First-principles data

4H-SiC(000-1) with one H per top C atom, after an uptake of 2.0 H nm⁻², removal of one surface atom as SiH4(g), 0.98 nm² supercell | HSE06//r2SCAN+rVV10 (remark: not checked against measurements; a rebuilt layer, which a real surface needn't reach; an upper bound; on the hexagonally stacked one of this polytype's two terraces) | removal energy of the most easily removed site found, with surface species providing any ligands: 5.67 eV
SiH2CH3 on CH3O-covered, Si-terminated NbSi2(10-12) (CH3O coverage 7.8 nm⁻²), supercell area of 1.53 nm² | r2SCAN+rVV10//rev-vdW-DF2 (remark: the same calculation in rev-vdW-DF2 missed its lab check on clean surfaces; the surface itself rearranges; an adsorbed state may be short-lived) | formation energy w.r.t. CH4(g) + SiH4(g) + H2(g): 0.52 eV | adsorption energy relative to that on the clean surface (positive = destabilized): 1.41 eV
CH3CH(CH3)OH(ads) → CH3C(CH3)OH(ads) + H(ads) on Ru(0001) with 1.3 nm⁻² of preadsorbed 2,4-dimethylpentadienyl, 1.59 nm² cell, dmpd: 2,4-dimethylpentadienyl | harmonic transition-state theory on RPBE//rev-vdW-DF2 (remark: may be too fast, as any rise to the separated fragments isn't counted; the reactant is unbound in this method, so this means little) | log10(k_f/s⁻¹) at 200 °C: 1.0 | log10(k_f/s⁻¹) at 300 °C: 3.0 | log10(k_f/s⁻¹) at 400 °C: 4.4
molybdenum [Im-3m], boron in an interstitial position, supercell with 108 lattice sites | DFT (r2SCAN) | largest eigenvalue of the elastic dipole tensor: 28.1 eV
hydroxylated α-Al2O3 substrate, (0001) face, bridging OH site density 15.3 nm⁻², reaction O-H* + O-SiH(NMe2)2* → (O)2SiH(NMe2)* + HNMe2 (later ligand exchange; following O-H* + SiH(NMe2)3 → O-SiH(NMe2)2* + HNMe2; the grafted Si is bonded to one O of the surface), 1.37 nm² supercell | RPBE//r2SCAN+rVV10 (remark: not checked against measurements) | ΔE_r at the best site identified, products at infinite separation: -0.74 eV
a-HfO2 terminated by OH at an areal density of 6.7 nm⁻², band of the bend of OH bonded to two Hf (the 2nd highest in wavenumber of 5 such; one mode per cell) at the reacting site before the step O-HfCl3* + H2O → O-HfCl2(OH)* + HCl (earlier: HfCl4 binds at O-H and loses Cl as HCl), 1.2 nm² surface cell | DFT-PBEsol (remark: such values missed their lab check in r2SCAN+rVV10; one small patch, and a learned potential made the glass) | harmonic vibrational frequency: 958 cm⁻¹
zinc-blende GaSb [F-43m], Nb on Ga's site, in the growth that favours it most, with chemical potentials relative to the elements of -0.71 eV for Nb and -0.26 eV for Ga | r2SCAN+rVV10 with HSE06 band edges (remark: an unsure finite-size correction; not checked against measurements) | formation energy at the VBM for charge state +2: 3.07 eV | formation energy at the VBM for charge state 0: 2.56 eV | formation energy at the VBM for charge state -1: 3.58 eV | formation energy at the VBM for charge state -2: 4.72 eV | formation energy at the VBM for charge state -4: 7.04 eV | defect formation energy at mid-gap: 2.56 eV
hydroxyl-covered monoclinic ZrO2(-111) with a bridging OH density of 4.5 × 10¹⁴ cm⁻², O atom (in C12H10Co2O6; bonded to C; one of 5 alike) of reacted dicobalt hexacarbonyl tert-butylacetylene (rearranged), θ = 0.75 nm⁻² | r2SCAN ΔSCF on r2SCAN+rVV10 geometries (remark: not checked against measurements; other products may be lower) | initial-state part of the O 1s shift (relative to O bonded to C in gaseous CCTBA): 0.32 eV